* Co₇Rh₃ in P6̄m2, ruthenium atom occupying a cobalt lattice site (Ru_Co) (site 2 of 4), dopant: Ru, 14.3%: r²SCAN-L electronic DOS in a window of about ±0.4 eV centered on the Fermi energy 1.119 states/eV per atom, degree of spin polarisation around E_F -20.29 %, M_tot per cell 11.84 μ_B, maximum spin magnetic moment on a single atom 1.851 μ_B
* Ba₃O₉Sc₂Ta in P3̄m1, neutral tantalum self-interstitial (Taᵢ), periodic cell with 30 atoms: WC electronic DOS in a window of about ±0.4 eV centered on the Fermi energy 0.129 states/eV per atom